DFT results

At the PBE+D3 level, the (11-20) rhombohedral Al5PAs4 surface (R3m, #160) (thickness t = 6.0 Å) shows an ionization potential (IP) of 5.27 eV. At the PBEsol level, the (010) monoclinic TaAsP surface (C2/m, #12) (thickness t = 10.0 Å) shows a surface energy γ of 2.00 J/m^2.